Relaxed structures from a DFT study of a C dangling bond (backed by three Si, a C adatom over a second-layer C) near the interface of SiO2 on the polar faces of 4H-SiC

They can include metastable forms and reference structures, such as a clean host or a free molecule. Learned potentials proposed many of the starting structures, and made any amorphous part.

A reaction's end (C91H9O63Si120, charge +1), relaxed in HSE06:
283
Lattice="11.0972 0 0 -0.4268 11.089 0 -0.8096 0.6209 25.9901" pbc="T T T"
C 4.058 4.634 0.517
C 3.166 7.624 0.639
C 7.962 1.047 0.746
C 4.933 1.634 0.66
C 0.967 5.3 0.735
C 6.153 6.863 0.716
C 8.271 9.031 0.714
C 10.849 0.114 0.781
C 1.885 2.381 0.775
C 10.012 3.051 0.806
C 7.03 3.891 0.793
C 9.183 6.068 0.818
C 0.18 8.289 0.819
C 5.304 9.816 0.794
C 2.316 10.56 0.774
Si 3.626 2.898 1.242
Si 2.75 5.851 1.18
Si 5.734 5.129 1.303
Si 4.874 8.085 1.341
Si 7.032 10.327 1.281
Si 1.457 0.662 1.391
Si 6.595 2.176 1.361
Si 0.605 3.579 1.397
Si 8.736 4.319 1.401
Si -0.228 6.584 1.447
Si 7.852 7.321 1.357
Si 1.893 8.818 1.353
Si 9.979 9.5 1.387
Si 4.033 11.043 1.37
Si 9.632 1.365 1.51
C 2.749 5.842 3.136
C 6.592 2.152 3.249
C 3.619 2.899 3.172
C 5.726 5.111 3.206
C 7.874 7.317 3.243
C 4.876 8.071 3.227
C 1.903 8.803 3.242
C 7.032 10.312 3.203
C 1.467 0.668 3.271
C 9.6 1.388 3.345
C 0.617 3.609 3.276
C 8.733 4.357 3.276
C -0.223 6.57 3.302
C 9.997 9.52 3.27
C 4.034 11.035 3.251
Si 5.307 3.387 3.847
Si 2.339 4.125 3.826
Si 4.446 6.339 3.828
Si 6.591 8.569 3.838
Si 6.169 0.429 3.864
Si 3.184 1.179 3.857
Si 0.209 1.895 3.925
Si 8.296 2.633 3.896
Si 10.443 4.843 3.899
Si 7.435 5.594 3.859
Si 1.495 7.07 3.857
Si 9.579 7.802 3.892
Si 3.605 9.306 3.866
Si 0.618 10.025 3.881
Si 8.724 10.751 3.902
C 2.339 4.125 5.742
C 4.452 6.34 5.736
C 6.591 8.561 5.742
C 6.168 0.418 5.76
C 3.184 1.174 5.762
C 0.2 1.897 5.802
C 8.294 2.632 5.78
C 5.309 3.381 5.751
C 10.439 4.847 5.781
C 7.44 5.593 5.755
C 1.49 7.07 5.757
C 9.583 7.804 5.777
C 3.607 9.301 5.761
C 0.622 10.029 5.777
C 8.723 10.756 5.785
Si 1.483 0.669 6.396
Si 9.578 1.399 6.384
Si 6.582 2.14 6.377
Si 3.609 2.894 6.383
Si 0.636 3.627 6.384
Si 8.725 4.36 6.376
Si 5.728 5.109 6.364
Si 2.761 5.842 6.383
Si -0.222 6.575 6.377
Si 7.866 7.322 6.367
Si 4.884 8.064 6.366
Si 1.907 8.796 6.383
Si 10.01 9.53 6.389
Si 7.013 10.275 6.387
Si 4.035 11.024 6.381
C 1.483 0.674 8.289
C 9.578 1.399 8.267
C 6.577 2.133 8.271
C 3.607 2.89 8.288
C 0.637 3.628 8.271
C 8.728 4.356 8.262
C 5.729 5.109 8.256
C 2.76 5.84 8.285
C -0.221 6.576 8.264
C 7.867 7.324 8.253
C 4.885 8.062 8.264
C 1.907 8.796 8.275
C 10.012 9.535 8.272
C 7.011 10.277 8.279
C 4.032 11.018 8.28
Si 7.87 0.912 8.89
Si 4.869 1.649 8.919
Si 1.906 2.406 8.924
Si 10.03 3.12 8.863
Si 7.001 3.865 8.851
Si 4.036 4.61 8.92
Si 1.055 5.345 8.912
Si 9.157 6.095 8.852
Si 6.161 6.833 8.886
Si 3.188 7.565 8.91
Si 0.198 8.301 8.886
Si 8.298 9.047 8.885
Si 5.305 9.782 8.909
Si 2.33 10.521 8.904
Si -0.657 11.264 8.88
C 6.995 3.851 10.725
C 9.154 6.085 10.73
C 7.873 0.915 10.803
C 4.851 1.642 10.849
C 1.901 2.42 10.839
C 10.038 3.107 10.751
C 4.047 4.612 10.835
C 1.056 5.342 10.822
C 6.165 6.835 10.783
C 3.191 7.568 10.819
C 0.194 8.296 10.772
C 8.3 9.05 10.775
C 5.303 9.783 10.816
C 2.322 10.523 10.795
C -0.651 11.265 10.771
Si 8.723 4.337 11.223
Si 1.479 0.68 11.398
Si 9.605 1.393 11.369
Si 6.566 2.141 11.37
Si 5.775 5.108 11.403
Si -0.245 6.57 11.382
Si 7.878 7.315 11.37
Si 1.894 8.798 11.408
Si 10.018 9.539 11.367
Si 7.014 10.269 11.416
Si 3.596 2.909 11.502
Si 0.604 3.635 11.475
Si 2.768 5.847 11.455
Si 4.896 8.06 11.459
Si 4.011 10.987 11.47
C 8.713 4.27 13.042
C 7.911 7.309 13.241
C 10.028 9.565 13.23
C 1.475 0.691 13.255
C 6.56 2.121 13.326
C 5.841 5.108 13.291
C -0.272 6.562 13.257
C 1.874 8.801 13.282
C 7.013 10.274 13.305
C 9.606 1.384 13.377
C 0.553 3.651 13.445
C 2.785 5.864 13.36
C 4.917 8.058 13.402
C 4 10.968 13.395
Si 8.287 2.607 13.509
C 3.595 2.93 13.47
Si 9.609 7.841 13.814
Si 10.24 4.895 13.92
Si 7.644 5.555 13.866
Si 4.55 6.308 13.93
Si 1.425 7.083 13.887
Si 6.662 8.53 13.944
Si 0.621 10.054 13.872
Si 8.727 10.728 13.899
Si 6.138 0.381 13.953
Si 3.16 1.151 13.963
Si 0.236 1.884 13.991
Si 5.359 3.437 13.96
Si 3.545 9.208 14.031
Si 2.255 4.206 14.057
C 8.912 5.186 15.336
H 1.248 7.139 15.334
O 9.571 8.005 15.438
O 0.662 10.216 15.513
O 8.728 10.532 15.53
O 6.066 0.47 15.561
O 2.938 1.033 15.587
O 0.407 1.648 15.641
O 5.596 3.644 15.579
O 4.799 6.159 15.552
O 7.009 8.561 15.568
O 3.315 8.934 15.642
H 8.638 4.195 15.729
O 1.986 4.49 15.664
Si 8.497 9.023 16.113
Si 1.518 0.538 16.218
H 9.074 5.848 16.179
Si 5.204 4.915 16.52
Si 6.23 0.763 17.135
H 10.415 1.779 17.121
Si 2.412 5.132 17.102
O 2.459 6.745 17.08
Si 3.075 8.248 17.113
O 7.475 1.777 17.297
O 3.889 4.541 17.372
O 4.904 1.486 17.728
O 6.274 5.292 17.655
O 8.764 8.95 17.673
O 4.535 8.203 17.782
O 6.07 10.412 17.833
O 1.215 11.489 17.812
O 10.021 1.545 17.968
O 2.071 9.097 18.052
O 1.524 4.594 18.334
Si 8.608 2.164 18.389
O 8.713 3.787 18.484
Si 5.582 9.082 18.627
O 8.953 6.487 18.686
Si 8.395 7.994 18.924
Si 1.477 10.318 18.938
O 6.785 8.081 19.015
Si 4.563 2.227 19.137
O 3.003 2.613 19.27
Si 5.887 5.047 19.255
O 5.492 3.495 19.407
Si 8.706 5.077 19.468
Si 1.897 3.713 19.661
H 4.834 5.943 19.722
O 0.072 10.022 19.659
O 8.159 1.472 19.777
O 4.876 9.569 19.976
O 7.236 5.24 20.124
O 2.522 10.662 20.144
O 0.543 3.004 20.187
O 9.051 8.599 20.249
O 4.972 1.165 20.268
O 9.803 4.85 20.62
Si 4.067 10.772 20.663
Si 10.09 9.693 20.817
O 2.444 4.661 20.881
Si 8.67 1.17 21.278
Si -0.505 3.598 21.285
O 9.241 10.981 21.298
O 9.544 2.465 21.723
O 1.058 6.7 21.766
O -0.246 9.012 22.072
O 7.35 0.944 22.206
Si 1.659 5.25 22.18
O 4.524 10.688 22.213
O 0.416 4.22 22.482
Si 0.196 7.635 22.768
Si 5.626 11.533 23.067
O 9.976 6.789 23.225
O 2.534 5.498 23.517
O 5.222 1.569 23.843
O 8.832 4.463 24.131
O 1.145 7.924 24.051
O 4.119 3.701 24.245
O 9.752 2.032 24.338
O 5.075 5.995 24.33
O 3.933 8.187 24.289
O 6.675 8.248 24.307
O 6.167 10.654 24.297
O 2.626 1.585 24.387
O 2.381 10.12 24.354
O 8.711 10.378 24.361
O -0.002 11.252 24.355
Si 9.592 5.878 24.494
Si 3.679 5.175 24.619
Si 4.08 2.204 24.763
Si 5.315 7.517 24.838
Si 2.438 8.565 24.779
Si 7.313 9.676 24.848
Si 1.498 11.325 24.921
Si 9.63 11.631 24.907
Si 8.795 3.123 25.07
O -0.098 5.668 25.316
O 7.445 2.144 25.362
O 8.556 6.765 25.378
H 0.993 3.011 25.671
H 6.251 4.5 25.689
H -0.649 8.864 25.715
H 4.465 10.448 25.692

A reaction's end (C91H9O63Si120, charge +1), relaxed in HSE06:
283
Lattice="11.0972 0 0 -0.4268 11.089 0 -0.8096 0.6209 25.9901" pbc="T T T"
C 4.058 4.634 0.515
C 3.166 7.624 0.638
C 7.962 1.047 0.745
C 4.933 1.634 0.659
C 0.967 5.3 0.734
C 6.153 6.863 0.714
C 8.271 9.032 0.714
C 10.849 0.114 0.78
C 1.885 2.382 0.774
C 10.012 3.052 0.805
C 7.031 3.891 0.792
C 9.182 6.068 0.816
C 0.18 8.29 0.818
C 5.304 9.817 0.793
C 2.316 10.561 0.772
Si 3.627 2.898 1.241
Si 2.75 5.852 1.178
Si 5.734 5.13 1.301
Si 4.874 8.085 1.339
Si 7.032 10.327 1.28
Si 1.457 0.662 1.39
Si 6.595 2.176 1.361
Si 0.605 3.579 1.395
Si 8.735 4.32 1.4
Si -0.228 6.584 1.445
Si 7.851 7.322 1.356
Si 1.893 8.819 1.351
Si 9.979 9.5 1.385
Si 4.033 11.043 1.369
Si 9.631 1.365 1.509
C 2.748 5.842 3.134
C 6.592 2.152 3.248
C 3.619 2.898 3.171
C 5.726 5.111 3.205
C 7.874 7.318 3.242
C 4.876 8.071 3.226
C 1.903 8.804 3.241
C 7.032 10.313 3.202
C 4.034 11.036 3.25
C 1.466 0.668 3.271
C 9.6 1.388 3.345
C 0.617 3.609 3.275
C 8.733 4.357 3.275
C -0.224 6.571 3.3
C 9.997 9.521 3.269
Si 5.308 3.387 3.845
Si 2.339 4.125 3.824
Si 4.446 6.34 3.825
Si 6.59 8.571 3.837
Si 6.169 0.429 3.864
Si 3.183 1.178 3.856
Si 0.209 1.895 3.925
Si 8.296 2.633 3.895
Si 10.443 4.843 3.897
Si 7.435 5.594 3.858
Si 1.495 7.071 3.853
Si 9.579 7.803 3.891
Si 3.605 9.306 3.865
Si 0.617 10.025 3.88
Si 8.724 10.751 3.903
C 5.311 3.38 5.749
C 2.339 4.124 5.74
C 4.452 6.341 5.734
C 6.59 8.563 5.741
C 6.168 0.418 5.76
C 3.182 1.172 5.761
C 0.199 1.897 5.802
C 8.295 2.633 5.78
C 10.44 4.848 5.78
C 7.44 5.595 5.754
C 1.49 7.071 5.753
C 9.582 7.806 5.776
C 3.606 9.303 5.761
C 0.62 10.028 5.777
C 8.722 10.756 5.787
Si 1.481 0.667 6.396
Si 9.578 1.398 6.387
Si 6.583 2.14 6.378
Si 3.61 2.891 6.38
Si 0.635 3.627 6.382
Si 8.725 4.361 6.375
Si 5.729 5.108 6.361
Si 2.76 5.843 6.377
Si -0.22 6.577 6.371
Si 7.865 7.325 6.363
Si 4.883 8.066 6.364
Si 1.906 8.797 6.382
Si 10.009 9.532 6.392
Si 7.013 10.277 6.39
Si 4.035 11.025 6.383
C 7.864 7.329 8.248
C 1.479 0.669 8.289
C 9.576 1.398 8.269
C 6.58 2.132 8.271
C 3.61 2.884 8.281
C 0.637 3.626 8.271
C 8.729 4.358 8.262
C 5.728 5.108 8.254
C 2.757 5.841 8.278
C -0.219 6.58 8.257
C 4.884 8.064 8.263
C 1.906 8.796 8.276
C 10.01 9.537 8.279
C 7.012 10.28 8.285
C 4.033 11.02 8.283
Si 7 3.861 8.848
Si 9.158 6.105 8.838
Si 7.872 0.916 8.907
Si 4.877 1.65 8.927
Si 1.909 2.398 8.913
Si 10.029 3.115 8.864
Si 4.028 4.606 8.904
Si 1.053 5.346 8.903
Si 6.16 6.833 8.879
Si 3.187 7.566 8.906
Si 0.197 8.303 8.889
Si 8.296 9.049 8.89
Si 5.306 9.784 8.911
Si 2.331 10.522 8.905
Si -0.663 11.266 8.896
C 6.999 3.853 10.721
C 9.156 6.104 10.709
C 7.876 0.921 10.821
C 1.908 2.405 10.821
C 10.034 3.109 10.751
C 4.029 4.605 10.812
C 1.052 5.342 10.817
C 6.16 6.833 10.778
C 3.19 7.567 10.815
C 0.193 8.299 10.781
C 8.295 9.051 10.786
C 5.306 9.784 10.819
C 2.326 10.523 10.796
C -0.665 11.272 10.79
C 4.872 1.647 10.858
Si 8.726 4.358 11.184
Si 1.474 0.671 11.396
Si 9.589 1.41 11.431
Si 6.591 2.151 11.425
Si 0.617 3.616 11.436
Si 5.752 5.096 11.359
Si 2.764 5.845 11.442
Si -0.249 6.571 11.374
Si 7.874 7.315 11.359
Si 1.897 8.8 11.407
Si 10.014 9.542 11.38
Si 7.014 10.278 11.427
Si 3.599 2.898 11.489
Si 4.894 8.063 11.453
Si 4.017 10.994 11.47
C 8.738 4.329 12.967
C 5.782 5.08 13.238
C 1.475 0.675 13.254
C -0.272 6.553 13.28
C 7.895 7.298 13.257
C 1.877 8.799 13.282
C 10.018 9.549 13.251
C 7.015 10.281 13.317
C 9.597 1.419 13.411
C 6.591 2.155 13.357
C 0.594 3.608 13.392
C 2.782 5.858 13.351
C 4.913 8.057 13.397
C 4.011 10.974 13.395
C 3.588 2.916 13.456
Si 7.515 5.543 13.722
Si 8.312 2.711 13.816
Si 10.346 4.83 13.792
Si 9.595 7.821 13.84
Si 4.537 6.309 13.919
Si 1.439 7.085 13.891
Si 0.619 10.044 13.878
Si 8.728 10.745 13.922
Si 6.151 0.407 13.965
Si 3.159 1.14 13.96
Si 0.236 1.859 13.993
Si 5.342 3.411 13.96
Si 2.273 4.192 14.044
Si 6.646 8.543 13.956
Si 3.549 9.215 14.033
C 8.708 4.383 14.638
H 1.264 7.146 15.336
O 4.815 6.159 15.533
O 9.525 7.935 15.464
O 0.662 10.213 15.518
O 8.733 10.499 15.548
O 6.067 0.448 15.575
O 2.947 1.021 15.585
O 0.43 1.656 15.643
O 5.546 3.641 15.573
O 1.997 4.477 15.647
O 6.987 8.555 15.577
O 3.316 8.931 15.642
Si 8.477 8.995 16.13
Si 1.526 0.536 16.223
Si 5.197 4.915 16.517
H -0.477 6.005 16.631
H -0.431 5.271 16.749
Si 6.222 0.75 17.148
H 10.408 1.8 17.104
Si 2.401 5.129 17.094
O 2.449 6.743 17.068
Si 3.071 8.244 17.114
O 7.459 1.768 17.309
O 3.883 4.558 17.373
O 6.271 5.286 17.65
O 4.888 1.468 17.73
O 8.745 8.938 17.689
O 4.53 8.19 17.783
O 1.219 11.485 17.816
O 10.016 1.551 17.948
O 6.061 10.402 17.852
O 2.069 9.092 18.055
O 1.525 4.58 18.33
Si 8.605 2.168 18.382
O 8.711 3.789 18.483
Si 5.568 9.07 18.64
O 8.939 6.489 18.716
Si 8.379 7.989 18.947
Si 1.472 10.314 18.942
O 6.769 8.072 19.037
Si 4.554 2.215 19.137
Si 5.88 5.036 19.249
O 2.995 2.602 19.274
O 5.484 3.483 19.396
Si 8.696 5.071 19.475
Si 1.893 3.706 19.662
H 4.826 5.931 19.715
O 0.063 10.014 19.654
O 8.171 1.473 19.775
O 4.851 9.553 19.985
O 7.223 5.221 20.128
O 0.536 3.003 20.189
O 2.509 10.659 20.153
O 4.967 1.155 20.27
O 9.034 8.608 20.266
O 9.794 4.847 20.627
Si 4.056 10.765 20.671
Si 10.087 9.694 20.821
O 2.441 4.658 20.879
Si 8.671 1.172 21.278
Si -0.51 3.598 21.289
O 9.248 10.987 21.305
O 9.541 2.466 21.732
O 1.058 6.699 21.764
O -0.242 9.012 22.071
O 7.348 0.94 22.201
Si 1.658 5.248 22.178
O 4.52 10.685 22.218
O 0.416 4.219 22.483
Si 0.197 7.634 22.766
Si 5.626 11.532 23.065
O 9.976 6.789 23.223
O 2.535 5.498 23.514
O 5.224 1.571 23.841
O 1.146 7.922 24.05
O 8.832 4.463 24.131
O 4.12 3.702 24.244
O 9.754 2.033 24.339
O 5.076 5.996 24.329
O 3.933 8.187 24.288
O 6.675 8.249 24.305
O 6.168 10.656 24.296
O 2.627 1.585 24.385
O 2.38 10.119 24.353
O 8.712 10.378 24.36
O -0.002 11.253 24.354
Si 9.592 5.878 24.493
Si 3.68 5.176 24.616
Si 4.081 2.205 24.761
Si 5.316 7.517 24.836
Si 2.438 8.565 24.777
Si 7.313 9.677 24.847
Si 1.498 11.325 24.919
Si 9.63 11.631 24.906
Si 8.795 3.123 25.069
O -0.098 5.668 25.315
O 7.445 2.145 25.361
O 8.556 6.765 25.376
H 0.993 3.011 25.67
H 6.252 4.499 25.688
H -0.65 8.865 25.714
H 4.466 10.448 25.69
